Simulation summary

Q: What does r2SCAN+rVV10 shifted to the HSE06 gap give for triclinic Pb2(Se2)(SeH)2 [P1]?
A: The refractive index at long wavelengths is 3.02, the electronic permittivity is 9.12, the refractive index at 589 nm is 3.67, the birefringence at long wavelengths is 0.432, the birefringence at 589 nm is 0.889 and the onset of direct absorption at 1 per μm is 1.47 eV.

Task: estimate the r2SCAN+rVV10 shifted to the HSE06 gap result for orthorhombic WO2Cl2 [Pmc2_1].
Answer: refractive index at long wavelengths 2.03, electronic permittivity 4.12, refractive index at 589 nm 2.15, birefringence at long wavelengths 0.239, birefringence at 589 nm 0.318 and Abbe number 11

Q: What does r2SCAN+rVV10 shifted to the HSE06 gap give for AlSe [C2/m]?
A: The refractive index at long wavelengths is 2.51, the electronic permittivity is 6.31, the refractive index at 589 nm is 2.71, the birefringence at long wavelengths is 0.144, the birefringence at 589 nm is 0.209 and the onset of direct absorption at 1 per μm is 2.72 eV.

Q: What does r2SCAN+U+rVV10 shifted to the HSE06 gap give for monoclinic CrSiF6·4H2O [P2_1/c]?
A: The refractive index at long wavelengths is 1.43, the electronic permittivity is 2.04, the refractive index at 589 nm is 1.44, the birefringence at long wavelengths is 0.044, the birefringence at 589 nm is 0.044 and the Abbe number is 100.

Q: What does r2SCAN shifted to the HSE06 gap give for rhombohedral CdSnF6 [R-3]?
A: The refractive index at long wavelengths is 1.47, the electronic permittivity is 2.15, the refractive index at 589 nm is 1.48, the birefringence at long wavelengths is 0.005, the birefringence at 589 nm is 0.005 and the Abbe number is 74.

Q: What does r2SCAN+rVV10 shifted to the HSE06 gap give for monoclinic Cs4(O2)F3 [C2/c]?
A: The refractive index at long wavelengths is 1.56, the electronic permittivity is 2.42, the refractive index at 589 nm is 1.58, the birefringence at long wavelengths is 0.053, the birefringence at 589 nm is 0.047 and the onset of direct absorption at 1 per μm is 2.65 eV.

Task: estimate the r2SCAN shifted to the HSE06 gap result for monoclinic K2CaP2O6 [C2/m].
Answer: refractive index at long wavelengths 1.64, electronic permittivity 2.68, refractive index at 589 nm 1.65, birefringence at long wavelengths 0.011, birefringence at 589 nm 0.010 and Abbe number 60

Task: estimate the r2SCAN shifted to the HSE06 gap result for tetragonal ordered Mg0.5Cd0.5SiAs2 [I-4].
Answer: refractive index at long wavelengths 3.10, electronic permittivity 9.60, refractive index at 589 nm 3.65, birefringence at long wavelengths 0.005, birefringence at 589 nm 0.029 and onset of direct absorption at 1 per μm 2.12 eV